When Cu3Ni3Sc2 (space group R32) is calculated with DFT-PBEsol, the volume per atom is 13.2 Å³ per atom.

When Ga4MoVZr (space group I-4m2) is calculated with DFT (r2SCAN), the volume per atom is 15.7 Å³ per atom.

When LuScO3 (lutetium scandate) (space group Pnma) is calculated with SevenNet-0 (machine-learned potential), the volume per atom is 12.1 Å³ per atom.

When Ni2CoMo2Si4 (space group Imm2) is calculated with PET-OMat-S (machine-learned potential), the volume per atom is 14.2 Å³ per atom.

When Sn2Cd2PAs3 (space group C2) is calculated with hybrid DFT (HSE06), the volume per atom is 27.6 Å³ per atom.

We ran EAM (force field) on L21-AlNi2Ti and found that its volume per atom is 13.9 Å³ per atom.

We ran r2SCAN+rVV10 on double perovskite TiNiLa2O6 and found that its volume per atom is 12.0 Å³ per atom.

When ZrHf5O6 (space group P-6) is calculated with SCAN+rVV10, the volume per atom is 12.2 Å³ per atom.

When InPd6Hf (space group P4/mmm) is calculated with hybrid DFT (HSE06), the volume per atom is 15.9 Å³ per atom.

When AgCu (space group Pmma) is calculated with SevenNet-0 (machine-learned potential), the volume per atom is 14.9 Å³ per atom.

When AuRb5O2Te (space group P4/mmm) is calculated with OFR2, the volume per atom is 33.0 Å³ per atom.

When AlNb (space group P4/nmm) is calculated with SevenNet-l3i5 (machine-learned potential), the volume per atom is 17.2 Å³ per atom.